Calculated properties

compound; symmetry; method; formation energy [eV/atom]
GeSi5; Imm2; r²SCAN; 0.01